r2SCAN meta-GGA run on IrWO₄ (I4₁md, #109), Sb on the Ir site, Sb doping level: 25% finished: density of states within about 0.4 eV of the Fermi energy = 0.453 states/eV per atom
DFT (PBEsol) run on PtZn (P2₁3, #198), (0 0 1) face, film thickness 9.7 Å finished: work function = 4.96 eV
DFT (PBEsol) run on ScLuSi₂O₇ (C2, #5), Ca on the Sc site, substitution level 1/4 (remark: doubtful: it includes the strain energy of another functional's geometry) finished: energy of substitution = 3.77 eV
vdW-DF-cx run on VTiO₄ (P4̄2₁m, #113) finished: magnetization M = 0.17 Bohr magnetons per atom